[r2SCAN] V2Co3Ga (space group Cmmm): 4p orbital population per Ga atom (occupied states) = 2.7, occupied Ga 4p band centre relative to E_F = -3.96 eV